Ca3 O6 Tc1 (R-3) was studied in r2SCAN, where its shortest Tc–O bond length equals 1.92 angstrom and its shortest Ca–O bond length equals 2.30 angstrom.
Ba2CeCu2Te5 (C2/m) was studied in r2SCAN+rVV10, where its size of the spin moment per cerium atom with spin-orbit interaction included equals 0.76 Bohr magnetons.
La4RuPt (C2/c) was studied in r2SCAN, where its electric field gradient Vzz at Ru equals 3.70 ×10²¹ V/m², its EFG asymmetry (Ru) equals 0.02, its absolute value of the nuclear quadrupole coupling constant of ruthenium equals 41.1 MHz and its maximum ruthenium nuclear quadrupole resonance (NQR) frequency equals 12.3 MHz.
Within r2SCAN+rVV10, C10 F14 N1 Na1 (P-1) is found to have a shear modulus G of 5.5 GPa, an elastic modulus (E) of 14.7 GPa, a Poisson ratio (ν) of 0.35, a calculated density of 2.41 g/cc, a bulk modulus −V(∂P/∂V) of 15.4 GPa and a universal anisotropy of 3.3.
Within r2SCAN, Ca4 Ga1 Sn1 (C2/c) is found to have a product of resistivity and electron mean free path along the least favourable axis of 99.0 ×10⁻¹⁶ Ω m².
Within r2SCAN+rVV10, C1 Cl2 Lu2 (R-3m) is found to have a shear modulus G of 29.3 GPa, an elastic modulus (E) of 72.5 GPa, a Poisson ratio (ν) of 0.24, a calculated density of 7.18 g/cc, a bulk modulus −V(∂P/∂V) of 36.0 GPa and a universal anisotropy of 5.5.
Within r2SCAN+rVV10, As1 In1 Se1 (Pnma) is found to have an in-plane conduction-band effective mass of 0.21 m_0, an electron density-of-states effective mass of 0.42 m_0, a NC (300 K) of 6.9e+18 per cm³, an energy separation between the two lowest conduction bands of 0.00 eV, a hole effective mass mh* of 0.60 m_0 and a mh* (∥ layers) of 0.95 m_0.
Ga2 Mg1 Pd4 Y1 (P4/mmm) was studied in r2SCAN, where its g(EF) equals 0.46 per eV per atom.